Calculated properties

Calculations on substitutional Tb on the Sr site (Tb_Sr) in Sr2ZrO4 (Pbam) (at the chemical potential limit most favorable to the defect) with r2SCAN with HSE06 band edges (remark: further charges may be stable) yield a formation energy at the VBM for charge state +1 of -4.02 eV and a formation energy at the VBM for charge state 0 of 0.59 eV. With r²SCAN, we obtain for the (100) face of palladium(II) selenide (P42/m) (top layer 2 Se, then Pd) an electron work function of 5.89 eV. Calculations on the H interstitial (H_i) in calcium pyrovanadate (C2/m) with HSE06 yield a (+/0) level relative to the valence band maximum of 3.03 eV and a (+/0) level's depth below the conduction band minimum of 1.75 eV. With r2SCAN with HSE06 band edges, we obtain for the N vacancy (V_N) in Ti3O3N2 (Cmcm) (remark: further charges may be stable) a (3+/+) level relative to the valence band maximum of 1.92 eV and a (3+/+) level's depth below the conduction band minimum of 0.81 eV. Calculations on substitutional Sc on the Hf site next to substitutional La on the Hf site (Sc_Hf–La_Hf) in m-hafnia with HSE06 (remark: the host may rearrange around La_Hf–Sc_Hf(0)) yield an association energy (neutral pair from neutral constituents, energy cost of separating the pair) of 1.26 eV. Calculations on the Cu interstitial next to substitutional S on the O site (Cu_i–S_O) in α-quartz silica (P3221) with HSE06 (remark: the host may rearrange around S_O–Cu_i(-1)) yield a metastable (0/−) level relative to the valence band maximum of 5.25 eV and a metastable (0/−) level's depth below the conduction band minimum of 2.54 eV. With r²SCAN, we obtain for the (101) face of BaSrZn (I4mm) (top layer Zn, then Ba and, on the other side, top layer Sr, then Ba) an average surface energy of 0.57 J/m2 and a directionally averaged mean tensile surface stress f of 0.1 N/m. Calculations on the (11-20) surface of CaIn2SnO6 (R3) (ending in O over O and O and, on the other side, ending in O over O, O and CaIn2Sn) with r²SCAN yield an average surface energy of 1.35 J/m2, an energy of occupied surface states above the valence band maximum of 0.38 eV and a directionally averaged mean tensile surface stress f of 2.0 N/m. Calculations on the (110) face of CuRhSiS4 (Imma) (top layer a half-occupied layer of Cu, then 2 S, from the bulk band edges) with HSE06 yield a valence band maximum below the vacuum level of 6.06 eV. Calculations on a configurationally random alloy of Co2Fe0.5Mn0.5Al (Fm-3m) with r²SCAN yield a mean absolute spin magnetic moment within Co atomic spheres of 1.10 μB, a mean absolute spin magnetic moment within Fe atomic spheres of 2.88 μB, a mean absolute spin magnetic moment within Mn atomic spheres of 2.99 μB and a mean absolute spin magnetic moment within Al atomic spheres of 0.10 μB. With r2SCAN+rVV10, we obtain for the (120) face of Ca5Al2Bi6 (Pbam) (top layer a half-occupied layer of Ca, then CaBi) an isotropic surface stress f (tensile positive) of 0.4 N/m. Calculations on substitutional F on the O site (F_O) in monoclinic zinc tungstate (4g site at (0.28, 0.39, 0.06)) with HSE06 (remark: further charges may be stable) yield a (+/0) level relative to the valence band maximum of 3.83 eV and a (+/0) level's depth below the conduction band minimum of 0.56 eV.